HSE06 predicts that YZr5Si5O20(PO4) (C222) has a computed SOC-corrected band gap of 5.84 eV. r²SCAN gives FeRhIr (P3m1) a computed SOC-corrected band gap of 0.00 eV. r²SCAN predicts that Hf2Ti3TaN6 (C2/m) has a computed SOC-corrected band gap of 0.00 eV. HSE06 gives CaMg6ZnO8 (P4/mmm) a computed SOC-corrected band gap of 4.80 eV. r²SCAN predicts that Zr2Pt9Cu (P4/mmm) has a computed SOC-corrected band gap of 0.00 eV. r²SCAN+rVV10 gives NbTe5 (Cmcm) a computed SOC-corrected band gap of 0.00 eV. r²SCAN gives Sr2AuGe2Si (Fmmm) a computed SOC-corrected band gap of 0.00 eV. r²SCAN gives Pd5SnGe (P4/mmm) a computed SOC-corrected band gap of 0.00 eV. r²SCAN predicts that Ca3Ni2Sn2 (Pbcm) has a computed SOC-corrected band gap of 0.00 eV. r²SCAN predicts that Sr3Ni4Sn4 (Immm) has a computed SOC-corrected band gap of 0.00 eV. r²SCAN gives VWC (P3m1) a computed SOC-corrected band gap of 0.00 eV. r²SCAN gives WPdB (Cmcm) a computed SOC-corrected band gap of 0.00 eV.